## ordered In0.5Al0.5BN2 [P-4m2]
DFT (PBEsol) results
K_0: 243 GPa

## ZnMg2O3 [P-3m1], uniaxial strain ε = +1% along [0001]
DFT (PBE) results
average electron effective mass: 0.30 mₑ

## Bi3Sb [Cm], uniaxial strain ε = +1.5% along [100]
DFT (PBE) results
distance from antimony to the furthest atom in its first coordination sphere: 3.036 angstrom

## Ga3Al2BN6 [P3m1], on the lattice of Sc3Al2BN6
DFT (PBE) results
nearest-neighbor distance averaged over all atoms: 1.912 angstrom
avg. NN distance at the Ga site (4 neighbors): 2.019 angstrom